Computed values

At the optB88-vdW level, trigonal In₂AlPAs₂ in P3m1, trigonal shows an effective mass of electrons of 0.04 mₑ.

According to PBEsol, layered perovskite strontium pyroniobate in Cmc2₁, orthorhombic (-2.4% uniaxial strain along [001], other dimensions held) has an effective mass of electrons of 0.85 mₑ.

At the r2SCAN level, tetragonal BeMnTe₂ in I4̄2d, tetragonal (remark: not the ground state) shows an effective mass of electrons of 1.41 mₑ.

At the r2SCAN level, orthorhombic Ba₂CdAs₂ in Ibam, orthorhombic (on the lattice of Ba2MgAs2) shows an effective mass of electrons of 0.55 mₑ.

At the MN15-L level, rhombohedral RbAgF₆ in R3̄, rhombohedral (remark: doubtful) shows an effective mass of electrons of 4.08 mₑ.

At the LDA level, triclinic C₃₀H₂₀ in P1̄, triclinic (at 2 GPa) (remark: doubtful) shows an effective mass of electrons of 2.56 mₑ.

According to TPSS, Cu2AuInTiSe4 in P-42m (remark: doubtful) has an effective mass of electrons of 0.81 mₑ.

At the r2SCAN+D3(BJ)-ATM level, triclinic C₄H₆N₂O₄ in P1̄, triclinic (at 1 GPa) (remark: doubtful) shows an effective mass of electrons of 5.22 mₑ.

At the PBEsol level, Cs2NaNF6 in Fm-3m (at 3 GPa) shows an effective mass of electrons of 1.48 mₑ.

According to GLLB-SC, tetragonal CuCd₂GaS₄ in I4̄2m, tetragonal (-0.5% uniaxial strain along [001]) has an effective mass of electrons of 0.17 mₑ.

When Bi2Se3 (trigonal, R-3m) is measured, the electron mass is 0.15 m_e (density-of-states). According to r2SCAN, orthorhombic Bi2Se3 in Pnma has an effective mass of electrons of 0.30 mₑ.

At the PBEsol level, orthorhombic NaSb₃O₄Br₂ in Amm2, orthorhombic shows an effective mass of electrons of 0.57 mₑ.

At the GLLB-SC level, K4Pt2Te3Se in Cm (+1.6% biaxial strain in the (100) plane) (remark: doubtful) shows an effective mass of electrons of 0.44 mₑ.

According to rev-vdW-DF2, RbH2I in Pmmn (remark: doubtful) has an effective mass of electrons of 0.51 mₑ.

At the LDA level, tetragonal AlBN₂ in P4̄m2, tetragonal (+3% biaxial strain in the (110) plane) shows an effective mass of electrons of 0.42 mₑ.

At the rVV10 level, C4O6 in P21/c shows an effective mass of electrons of 0.74 mₑ.

At the PBEsol level, orthorhombic ScInO₃ in Pmn2₁, orthorhombic (on the lattice of YScO3) shows an effective mass of electrons of 0.31 mₑ.

At the MS2 level, orthorhombic ordered Mg₀.₅Zn₀.₅S in Pmc2₁, orthorhombic (-1.2% uniaxial strain along [010]) shows an effective mass of electrons of 0.24 mₑ.

At the LDA level, monoclinic C₃H₃BrN₂O₃ in P2₁/m, monoclinic shows an effective mass of electrons of 5.11 mₑ.

At the HSE12 level, rhombohedral NaScTe₂ in R3̄m, rhombohedral shows an effective mass of electrons of 0.52 mₑ.

At the SOGGA11 level, Pb2SnSiP4 in I-4 (remark: doubtful: it relaxed to a cell whose proportions differ from the given one's by over 8%) shows an effective mass of electrons of 0.19 mₑ.

According to PBEsol, monoclinic TlAlPAs in Cm, monoclinic (remark: doubtful: the gap is so narrow that the bands may be inverted) has an effective mass of electrons of 0.04 mₑ.

At the LDA level, rhombohedral GeTeF₆ in R3̄, rhombohedral shows an effective mass of electrons of 0.23 mₑ.

At the SCAN level, cubic perovskite cesium lead bromide shows an effective mass of electrons of 0.22 mₑ.

At the r2SCAN+D3(BJ) level, 1T-Sc2CCl2 in P-3m1 shows an effective mass of electrons of 0.57 mₑ.

At the PBEsol level, monoclinic ordered Sr₀.₅Ca₀.₅O₂ in C2/m, monoclinic shows an effective mass of electrons of 0.73 mₑ.

At the r2SCAN+rVV10 level, InGaAl4Se6 in Cm (+1.12% shear strain between [010] and [001]) (remark: doubtful) shows an effective mass of electrons of 0.35 mₑ.

According to r2SCAN, orthorhombic Mg₂HgS₂Te in Imm2, orthorhombic has an effective mass of electrons of 0.21 mₑ.

According to optB88-vdW, Ga5AlP2As4 in Pmm2 has an effective mass of electrons of 0.06 mₑ.

At the PBEsol level, rhombohedral Sr₂LaTaO₆ in R3̄, rhombohedral shows an effective mass of electrons of 0.67 mₑ.

According to GLLB-SC, pyrochlore indium germanate has an effective mass of electrons of 0.26 mₑ.

According to HSE06+D3, orthorhombic CAuClSe in Cmcm, orthorhombic (-0.5% biaxial strain in the (010) plane) has an effective mass of electrons of 0.80 mₑ.